* Co3Mn2Pd (space group P3m1): MACE-MPA-0 (machine-learned potential) elastic constant C44 66.02 GPa, Poisson's ratio (Hill average) 0.238, longitudinal speed of sound in a polycrystal 4.944 km/s, transverse speed of sound in a polycrystal 2.900 km/s, elastic Debye temperature 418.3 K
* Co3FeHfNi3 (space group P4mm): PET-OMat-S (machine-learned potential) elastic constant C44 114.4 GPa, Poisson's ratio (Hill average) 0.302, longitudinal speed of sound in a polycrystal 5.226 km/s, transverse speed of sound in a polycrystal 2.784 km/s, elastic Debye temperature 405.1 K